Calculated properties

PET-OMat-S (machine-learned potential) run on CoAgCu3 (Imm2) finished: formation enthalpy = 0.20 eV/atom
vdW-DF run on In1 Ni2 Sb1 (Pmn2_1) (remark: doubtful: it relaxed to a cell whose proportions differ from the given one's by over 8%) finished: formation enthalpy = 0.00 eV/atom
GGA-PBE run on Al1 Cr1 Mo1 (I4mm) (remark: doubtful: it includes the strain energy of another functional's geometry) finished: formation enthalpy = -0.08 eV/atom
revPBE run on Sc2TaNbO8 (Cm) (remark: doubtful: it includes the strain energy of another functional's geometry) finished: formation enthalpy = -2.86 eV/atom